Simulation summary

Within the RPA on the bulk modulus (on r2SCAN's orbitals), NaCl-type LaSb is found to have a RPA bulk modulus of 60 GPa. When it is measured, the bulk modulus is 71.5 GPa.